Computed values

Calculations on NaLiNb2Se6 (space group No. 146) with MACE-MPA-0+D3(BJ) (machine-learned potential) (remark: without LO-TO splitting) yield a top optical phonon of 285 cm-1.